Simulation summary

DD-PBE0 on HSE06 geometries run on wurtzite AlN, O_{N} defect, net charge 0, electron spin 1/2, roughly Cs local symmetry (remark: this charge is never the stable one) finished: integrated spin density summed over all Al sites = 0.59 electrons, integrated spin density summed over all N sites = 0.30 electrons, integrated spin density summed over all O sites = 0.11 electrons
r2SCAN on HSE06 geometries run on alpha-Al2O3, H_{i} defect, q = 0, S = 1/2, approximately S6 symmetry (remark: this charge is never the stable one) finished: integrated spin density summed over all Al sites = 0.01 electrons, integrated spin density summed over all H sites = 0.66 electrons, integrated spin density summed over all O sites = 0.33 electrons